First-principles data

Pt5CdAs [P4/mmm, no. 123], neutral Cd_As defect, 28-site supercell by DFT-PBE => mean outward shift of the defect site's first shell of neighbours 0.112 Å, largest shift of a host atom 0.117 Å
Sn4S5Se3 [P1, no. 1], neutral Se_S defect (site 1 of 5), 24-site supercell by PBE+D3(BJ) => mean outward shift of the defect site's first shell of neighbours 0.019 Å, largest shift of a host atom 0.025 Å
Ta2NbN3 [P3, no. 143], neutral Va_Nb defect (6-fold site), 36-site supercell by DFT (r2SCAN) => mean outward shift of the defect site's first shell of neighbours 0.056 Å, largest shift of a host atom 0.109 Å
InGaSe2 [R3m, no. 160], neutral Va_Ga defect, 28-site supercell by PBE+D3(BJ) => mean outward shift of the defect site's first shell of neighbours -0.562 Å, largest shift of a host atom 1.217 Å
WSSe [R3m, no. 160], neutral Va_S defect, 36-site supercell by PBE+D3(BJ) => mean outward shift of the defect site's first shell of neighbours -0.031 Å, largest shift of a host atom 0.096 Å
SnSiO4 [P-421m], neutral Sn vacancy, 24-atom cell by DFT (r2SCAN) => mean outward shift of the defect site's first shell of neighbours 0.075 Å, largest shift of a host atom 0.110 Å
Ga3AsSb2 [I-4m2, no. 119], neutral As_Sb defect, 30-site supercell by DFT-PBEsol => mean outward shift of the defect site's first shell of neighbours -0.137 Å, largest shift of a host atom 0.150 Å
In4Ga2P3As3 [Cm, no. 8], neutral Va_As defect (next to 3 Ga and 1 In), 36-site supercell by DFT (r2SCAN) => mean outward shift of the defect site's first shell of neighbours -0.152 Å, largest shift of a host atom 0.942 Å
TiMoSi4 [P2/c, no. 13], neutral Va_Ti defect, 24-site supercell by DFT (r2SCAN) => mean outward shift of the defect site's first shell of neighbours -0.055 Å, largest shift of a host atom 0.190 Å
LiCH3S3 [Pna2_1, no. 33], neutral Va_H defect (site 3 of 3), 64-site supercell by PBE+D3(BJ) => mean outward shift of the defect site's first shell of neighbours 1.068 Å, largest shift of a host atom 1.100 Å
As2O5 [Fdd2, no. 43], neutral Va_O defect (site 3 of 3), 28-site supercell by DFT-PBEsol => mean outward shift of the defect site's first shell of neighbours -0.237 Å, largest shift of a host atom 0.478 Å
AlGaH6 [Imma, no. 74], neutral Va_H defect (next to 1 Al and 1 Ga), 32-site supercell by DFT-PBE => mean outward shift of the defect site's first shell of neighbours 0.125 Å, largest shift of a host atom 0.191 Å
BiSb3Te6 [Cm, no. 8], neutral Va_Te defect (site 4 of 6), 30-site supercell by PBE+D3(BJ) => mean outward shift of the defect site's first shell of neighbours -0.146 Å, largest shift of a host atom 0.185 Å
TaNb2VC3 [R3m, no. 160], neutral Va_Nb defect (3-fold site), 28-site supercell by DFT-PBE => mean outward shift of the defect site's first shell of neighbours 0.002 Å, largest shift of a host atom 0.137 Å
CSi3 [P3m1, no. 156], neutral Va_Si defect (next to 3 C), 36-site supercell by DFT-PBEsol => mean outward shift of the defect site's first shell of neighbours -0.002 Å, largest shift of a host atom 2.084 Å
WTiMo2Te8 [P3m1, no. 156], neutral Ti_Mo defect (site 1 of 2), 36-site supercell by rev-vdW-DF2 => mean outward shift of the defect site's first shell of neighbours 0.017 Å, largest shift of a host atom 0.068 Å
Y2ScAlN4 [P2/m, no. 10], neutral Va_Al defect, 32-site supercell by DFT-PBE => mean outward shift of the defect site's first shell of neighbours 0.186 Å, largest shift of a host atom 0.195 Å
InGa3As4 [Amm2, no. 38], neutral Va_In defect, 32-site supercell by DFT-PBEsol => mean outward shift of the defect site's first shell of neighbours -0.406 Å, largest shift of a host atom 0.492 Å
PtCu2 [I4/mmm, no. 139], neutral Pt_Cu defect, 27-site supercell by DFT (r2SCAN) => mean outward shift of the defect site's first shell of neighbours -0.002 Å, largest shift of a host atom 0.274 Å
B3N2P [Cm, no. 8], neutral B_P defect (site 2 of 2), 36-site supercell by DFT-PBE => mean outward shift of the defect site's first shell of neighbours -0.147 Å, largest shift of a host atom 0.238 Å
Cd3MgZn2S4Se2 [P3m1, no. 156], neutral Va_Zn defect (next to 4 S), 36-site supercell by DFT-PBE => mean outward shift of the defect site's first shell of neighbours 0.216 Å, largest shift of a host atom 0.354 Å
Mg3FCl5 [P3m1], neutral F vacancy, 36-atom cell by PBE+D3(BJ) => mean outward shift of the defect site's first shell of neighbours 0.085 Å, largest shift of a host atom 0.100 Å
Li3Cl2Br [P3m1, no. 156], neutral Cl_Br defect (site 1 of 2), 36-site supercell by DFT-PBE => mean outward shift of the defect site's first shell of neighbours -0.128 Å, largest shift of a host atom 0.148 Å
Si2GeSn [Pmm2, no. 25], neutral Si_Ge defect, 32-site supercell by DFT-PBEsol => mean outward shift of the defect site's first shell of neighbours -0.036 Å, largest shift of a host atom 0.036 Å